1. strontium trisulfide (Pc): DFT-PBEsol E$_{f}$ -1.09 eV per atom